Calculated properties

InSnSbTe4, 2D sheet / HSEsol / theoretical smallest direct gap: 0.996 eV
Ba3C in Cmme / DFT-PBEsol / volume: 37.6 Å³/atom
Cu3Au3P2S8 in P1 / PET-OMat-S (machine-learned potential) / formation energy: -0.15 eV/atom
RhMo2Ta3 in P4/mmm / DFT-PBEsol / density of states within about 0.2 eV of the Fermi level: 0.658 states/eV per atom